{"compound": "the gas-phase reaction SiH3(NC4H8) → SiH3 + NC4H8", "system": "NC4H8: pyrrolidino", "method": "CCSD(T)//PBE0-D3(BJ)", "remark": "not checked against measurements", "ΔH_diss(298 K) of the bond [kJ mol⁻¹]": 369.4}
{"compound": "Mo(cyclo[CCHCHCHCHCH]) adsorbed on Mo(110)", "method": "RPBE//rev-vdW-DF2", "remark": "the same calculation in rev-vdW-DF2 missed its lab check", "formation energy, ΔE_form, using solid Mo, CH4 gas and H2 gas as references [eV]": 7.38}
{"compound": "BN (boron nitride)", "space_group": "No. 186", "system": "slip by 1/3[-1-123] on (11-22), d = 0.82 Å between the atomic planes on either side of the cut", "method": "LDA on r2SCAN geometries", "remark": "not checked against measurements", "unstable SFE with both in-plane and out-of-plane relaxation [mJ/m²]": 6882}
{"compound": "EtSH adsorbed on fluorinated α-Al2O3(0001), with 15.3 bridging F per nm²", "system": "molecularly adsorbed at 0.73 per nm²", "method": "ωB97M-V//r2SCAN+rVV10", "remark": "not checked against measurements", "adsorbate binding energy Eb (more negative = stronger binding) [eV]": -0.30}